{"compound": "KLiCu₂Cl₄", "space_group": "I222", "system": "(010) slab, 11.0 Å slab", "method": "HSE06", "electron affinity [eV]": 2.6}
{"compound": "CBiO₃", "space_group": "R3̄m", "system": "2D sheet, layer count 1", "method": "LDA", "electron affinity [eV]": 3.5}
{"compound": "SnGeSiO₆", "space_group": "P312", "system": "(112̄0) slab, 9.6 Å slab", "method": "LDA", "electron affinity [eV]": 6.4}
{"compound": "Rb₂CdF₄", "space_group": "I4/mmm", "system": "(001) slab, 13.8 Å slab", "method": "PBEsol", "electron affinity [eV]": 1.9}
{"compound": "SrCuBiS₃", "space_group": "P2₁/m", "system": "(010) slab, 7.9 Å slab", "method": "PBEsol+D3(BJ)", "electron affinity [eV]": 3.2}
{"compound": "CdClI", "space_group": "P2₁/m", "system": "2D sheet, 3 monolayers", "method": "MVS", "electron affinity [eV]": 3.2}
{"compound": "NH4At", "space_group": "P-43m", "system": "(110) surface, 9.2 Å film", "method": "SG4", "electron affinity [eV]": 2.4}
{"compound": "Fr₅AuBr₄", "space_group": "I4/mmm", "system": "(100) slab, 5.2 Å slab", "method": "HISS", "electron affinity [eV]": 1.4}
{"compound": "Ga₃AlP₃Sb", "space_group": "R3m", "system": "(112̄0) slab, 6.0 Å slab", "method": "HSE06", "electron affinity [eV]": 4.7}
{"compound": "MgWO4", "space_group": "C2/c", "system": "sheet, 1 layer", "method": "rev-vdW-DF2", "electron affinity [eV]": 4.5}
{"compound": "LaH2I", "space_group": "P-3m1", "system": "sheet, 2 layers", "method": "rVV10", "electron affinity [eV]": 4.0}
{"compound": "RuSeTe", "space_group": "P213", "system": "(001) surface, 9.2 Å film", "method": "PBEsol", "electron affinity [eV]": 4.5}
{"compound": "In₂Te₅", "space_group": "C2/m", "system": "2D sheet, 3 monolayers", "method": "mTASK", "electron affinity [eV]": 3.6}
{"compound": "SnGe4", "space_group": "I41/a", "system": "(101) surface, 9.9 Å film, hydrogen-capped", "method": "LDA", "electron affinity [eV]": 3.5}
{"compound": "ordered Si₀.₅Sn₀.₅", "space_group": "I2₁3", "system": "(110) slab, 10.1 Å thick hydrogen-passivated film", "method": "MGGAC", "electron affinity [eV]": 4.3}
{"compound": "K4HgP2", "space_group": "R-3m", "system": "(11-20) surface, 11.2 Å film", "method": "PBE0@PBE", "electron affinity [eV]": 1.7}